compound & case & method & remark & nuclear quadrupole coupling constant e²qQ/h of ⁶³Cu [MHz] & electric field gradient asymmetry parameter \\
\hline
B4 zinc oxide & Cu-S pair (Cu$_{Zn}$–S$_{O}$), charge +2, spin 1/2, about C1 symmetry, nucleus: Cu with 2 O at 1.82 Å, 1 S at 2.18 Å and 2 Zn at 2.59 to 2.72 Å, part of the defect and with the most spin & hybrid DFT (HSE06) & not checked against measurements & -36.2 & 0.13 \\